Calculations on monoclinic CsMg5H11 (space group No. 4) with hybrid DFT (HSE06) yield a calculated smallest direct band-gap energy E_g,dir of 4.08 eV.
Calculations on Cd2Zn2PS2Br (space group P2221) with r2SCANh yield a calculated smallest direct band-gap energy E_g,dir of 2.21 eV, a density ρ of 4.58 g/cc and an E_hull (compound itself excluded from the hull) of 62 meV per atom.
With hybrid DFT (HSE06), we obtain for trigonal (NH4)6K3Mg7Ru2F27 (space group No. 147) a calculated smallest direct band-gap energy E_g,dir of 4.20 eV, a calculated SOC-corrected band gap of 4.06 eV, a density ρ of 3.02 g/cc and an E_hull (compound itself excluded from the hull) of 56 meV per atom.
Calculations on tetragonal BaSr(O2)2 (space group No. 123) with hybrid DFT (HSE06) yield a calculated smallest direct band-gap energy E_g,dir of 4.17 eV and a calculated SOC-corrected band gap of 4.16 eV.
Calculations on PbS (space group P-1) with hybrid DFT (HSE06) yield a calculated smallest direct band-gap energy E_g,dir of 1.80 eV. As measured, PbS (rocksalt, Fm-3m) has a smallest direct gap of 0.41 eV (300 K).
With hybrid DFT (HSE06), we obtain for trigonal SrCuMgGaS4 (space group No. 144) a calculated smallest direct band-gap energy E_g,dir of 3.16 eV.
With r2SCANh, we obtain for triclinic Ag11Hg6Ge6SbS24 (space group No. 1) a calculated smallest direct band-gap energy E_g,dir of 1.36 eV and a density ρ of 5.50 g/cc.
Calculations on monoclinic Zn2As2O7 (space group No. 15) with hybrid DFT (HSE06) yield a calculated smallest direct band-gap energy E_g,dir of 4.17 eV and a calculated SOC-corrected band gap of 4.17 eV.
With hybrid DFT (HSE06), we obtain for tetragonal K2Ca(HF2)4 (space group No. 126) a calculated smallest direct band-gap energy E_g,dir of 9.74 eV.
Calculations on monoclinic Ca2Cu(PO4)2 (space group No. 12) with r2SCAN+U+rVV10 yield a calculated smallest direct band-gap energy E_g,dir of 2.59 eV.
With hybrid DFT (HSE06), we obtain for orthorhombic Mg2CdS3 (space group No. 36) a calculated smallest direct band-gap energy E_g,dir of 3.70 eV and a calculated SOC-corrected band gap of 3.67 eV.
With hybrid DFT (HSE06), we obtain for cubic Gd2Zr2O7 (space group No. 227) a calculated smallest direct band-gap energy E_g,dir of 4.70 eV.